Calculated properties

SbAl<sub>3</sub>N<sub>4</sub> (Cm) | r2SCAN | m<sub>e</sub>*: 0.58 m_e
HfO<sub>2</sub> (Pmn2<sub>1</sub>), +1.12% shear, axes [100] and [010] | r2SCAN (remark: doubtful) | m<sub>e</sub>*: 1.11 m_e
Pb<sub>2</sub>LiKS<sub>3</sub> (Cm) | HSE12s+SOC | m<sub>e</sub>*: 0.51 m_e
rock-salt CsF | AM05 | m<sub>e</sub>*: 0.41 m_e
TaLaBa<sub>2</sub>O<sub>6</sub> (C2/m), +1% uniaxial deformation along [100], cell otherwise fixed | PBEsol (remark: doubtful) | m<sub>e</sub>*: 0.74 m_e
CaGeO<sub>3</sub> wollastonite, +2.4% biaxial strain in (001), no Poisson relaxation | r2SCAN | m<sub>e</sub>*: 0.45 m_e
Ga5Al3Se7S (P3m1), at 2 GPa | LDA (remark: doubtful) | m<sub>e</sub>*: 0.20 m_e
Ba<sub>2</sub>NCl (R-3m) | r2SCAN | m<sub>e</sub>*: 0.57 m_e
AlLiS<sub>2</sub> (R-3m) | PBEsol | m<sub>e</sub>*: 0.51 m_e
Sr2AuSbO6 (C2/m) | PBEsol+D3(BJ) | m<sub>e</sub>*: 3.79 m_e
Sn2TiO4 (P42/mbc), -3% uniaxial strain along [110] | r2SCAN | m<sub>e</sub>*: 1.48 m_e
Mg<sub>2</sub>CaSrNa<sub>2</sub>Si<sub>2</sub>N<sub>6</sub> (C2) | HSE06 | m<sub>e</sub>*: 0.37 m_e
CClSb (I4mm), P = 1.5 GPa | HSE06+D3 | m<sub>e</sub>*: 0.76 m_e
Ta<sub>3</sub>Ba<sub>4</sub>NaO<sub>12</sub> (Im-3m), +3% shear, axes [110] and [001] | r2SCAN+rVV10 (remark: doubtful: the result may have an error that comes from the set-up or the analysis) | m<sub>e</sub>*: 0.81 m_e
Ti<sub>2</sub>Hf<sub>2</sub>CaSr<sub>2</sub>BaO<sub>12</sub> (R3m) | r2SCAN+rVV10 (remark: doubtful: the result may have an error that comes from the set-up or the analysis) | m<sub>e</sub>*: 0.97 m_e
BaZnGe2O6 (R-3), on the lattice of SrZnGe2O6 | HSE06 | m<sub>e</sub>*: 0.38 m_e
Cd6S5Te (R3), +0.5% uniaxial strain along [1-100] | HSE06 | m<sub>e</sub>*: 0.16 m_e
In<sub>2</sub>BiScO<sub>6</sub> (P-6m2) | r2SCAN | m<sub>e</sub>*: 0.47 m_e
ZnMg<sub>4</sub>S<sub>5</sub> (R3m) | LDA | m<sub>e</sub>*: 0.23 m_e
CdCN<sub>2</sub> (P6<sub>3</sub>/mmc) | TASK | m<sub>e</sub>*: 0.54 m_e
AgAlSe2O8 (C2/m), at 6 GPa | HSE06 | m<sub>e</sub>*: 0.45 m_e
PdY<sub>4</sub>O<sub>7</sub> (C2/m) | PBEsol (remark: doubtful) | m<sub>e</sub>*: 0.56 m_e
Xe (Fm-3m), P = 8 GPa | TASK | m<sub>e</sub>*: 0.41 m_e
NbRb<sub>3</sub>SeTe<sub>3</sub> (R3m) | HSE06 | m<sub>e</sub>*: 0.98 m_e